Calculated properties

atomic Cl adsorbed on bare Si(111), with adatoms and rest atoms (2×2), areal density of adsorbates: 0.65 nm⁻² / r2SCAN+rVV10 (remark: this method missed its lab check; the gap nearly closes, so it's sensitive to the cell and method) / adsorption energy (negative if bound): -4.03 eV / adsorption energy (against half a free Cl2 molecule): -2.72 eV
F⁻-induced In–O bond scission in the In$_{2}$O$_{3}$ model cluster In(OH)$_{2}$(H$_{2}$O)-OIn(OH)$_{2}$(H$_{2}$O) in water, microsolvated by 3 extra waters, 1 mol/L etchant, metal binds the entering ligand first / LC-ωPBE-D3(BJ)/SMD//B3LYP-D4 (remark: this method missed its lab check; the change with temperature is unreliable; the metal has fewer neighbors than in many solids, so may react far more easily than its film; the metal may hold too few waters; ωB97M-V's barriers on metals are below measured ones; forms with a further bridge, which can be much lower, were left out) / log10 of the Eyring rate per bond in s⁻¹ (80 °C, 1 mol/L of etchant): 8.3
monoclinic hafnium dioxide, interstitial boron atom, net magnetization 1 μB (q = 0), 0 μB (q = -1) / HISS (remark: one charge is never the lowest (negative U)) / mass-weighted displacement ΔQ between the charge states (0/-1): 6.11 amu^½ Å / largest displacement of an atom between the charge states (0/-1): 0.72 Å
O vacancy with added N near the amorphous SiO$_{2}$/amorphous InGaZnO$_{4}$ interface (model 2), 2.3 Å into the a-InGaZnO$_{4}$ from interface 1 / DFT-HSE06 (remark: one site in one model; this method missed its lab check) / isotropic N-14 hyperfine coupling of the atom with the most spin (charge state +2): 21.5 MHz
otherwise Cl-passivated Si(001)-(2 × 1) surface, reaction Br* + H* → HBr(g) (recombinative desorption) at the two atoms of one dimer (Ge-Br and Ge-H), in-plane supercell area of 2.36 nm² / transition-state theory on RPBE//r2SCAN+rVV10 (remark: r2SCAN+rVV10 missed its lab check on barriers; the products lie above the transition state) / log10 of the rate constant of crossing the barrier in s⁻¹ (400 °C): 2.4 / log10 of the rate constant of crossing the barrier in s⁻¹ (600 °C): 4.9 / log10 of the rate constant of crossing the barrier in s⁻¹ (800 °C): 6.5 / log10 of the rate constant of crossing the barrier in s⁻¹ (1000 °C): 7.6
cyclo[C(CH$_{2}$)CHCHCHCH] adsorbate on Ni-terminated Ni$_{2}$Si(100) in the δ phase (setting with b < a < c) / RPBE//rev-vdW-DF2 (remark: the same calculation in rev-vdW-DF2 missed its lab check on binding energies) / harmonic free energy of adsorption at 10 Pa (200 °C): 0.03 eV / harmonic free energy of adsorption at 10 Pa (300 °C): 0.31 eV / harmonic free energy of adsorption at 10 Pa (400 °C): 0.59 eV
amorphous multicomponent oxide with In, Ga and Zn cations in a mole ratio of 2:2:1, O atom (bonded to 1 Ga and 2 Zn at 1.86 to 2.02 Å), melt-quench model no. 4, without defects / LAK on r2SCAN geometries (remark: such values missed their lab check; a learned potential made the glass) / quadrupole coupling C_Q of ¹⁷O: 3.74 MHz
gaseous SrI2, name: strontium diiodide / binary-encounter-Bethe (BEB) theory on Hartree-Fock orbitals with an ωB97M-V threshold (remark: not checked against measurements) / total electron-impact ionization cross section at 10 eV: 0.675 Å² / total electron-impact ionization cross section at 12 eV: 3.32 Å² / total electron-impact ionization cross section at 15 eV: 6.90 Å² / total electron-impact ionization cross section at 20 eV: 10.8 Å² / total electron-impact ionization cross section at 30 eV: 14.5 Å² / total electron-impact ionization cross section at 50 eV: 15.8 Å²